First-principles data

r2SCAN+U gives Mn9Fe4O24 (Cm) a fully spin-polarised energy range at the top of the valence band of 0.52 eV and a spin splitting between the conduction band edges of 0.07 eV.

r2SCAN+rVV10 gives C₁₂H₁₂EuNaO₁₂ (C222₁) a fully spin-polarised energy range at the top of the valence band of 0.00 eV and a spin splitting between the conduction band edges of 2.67 eV.

r2SCAN+U+rVV10 gives NaAgMnI₄ (I4̄) a fully spin-polarised energy range at the top of the valence band of 0.33 eV and a spin splitting between the conduction band edges of 0.22 eV.

r2SCAN+U predicts that Na2Ba3Cr4F20 (P21/c) has a fully spin-polarised energy range at the top of the valence band of 2.19 eV and a spin splitting between the conduction band edges of 0.95 eV.

r2SCAN+rVV10 predicts that BaPuS₃ (Pnma) has a fully spin-polarised energy range at the top of the valence band of 0.64 eV and a spin splitting between the conduction band edges of 1.19 eV.

r²SCAN predicts that Ce(IO3)3 (P21/c) has a fully spin-polarised energy range at the top of the valence band of 3.01 eV and a spin splitting between the conduction band edges of 0.11 eV.

r2SCAN+U+rVV10 predicts that CsSn₂VBr₈ (P1̄) has a fully spin-polarised energy range at the top of the valence band of 0.05 eV and a spin splitting between the conduction band edges of 1.28 eV.

r2SCAN+U predicts that Sr₂VF₇ (P2₁/c) has a fully spin-polarised energy range at the top of the valence band of 2.80 eV and a spin splitting between the conduction band edges of 1.20 eV.

r2SCAN+U gives K₄NpO₂(SO₄)₂Cl (P2/c) a fully spin-polarised energy range at the top of the valence band of 1.05 eV and a spin splitting between the conduction band edges of 0.28 eV.

r2SCAN+U gives VOF2 (P1) a fully spin-polarised energy range at the top of the valence band of 0.13 eV and a spin splitting between the conduction band edges of 0.39 eV.

r2SCAN+U+rVV10 gives Ca₃MnBr₂Cl₆ (C2/m) a fully spin-polarised energy range at the top of the valence band of 0.47 eV and a spin splitting between the conduction band edges of 0.01 eV.

r2SCAN+rVV10 predicts that C16H14FeN6S4 (P-1) has a fully spin-polarised energy range at the top of the valence band of 1.04 eV and a spin splitting between the conduction band edges of 0.08 eV.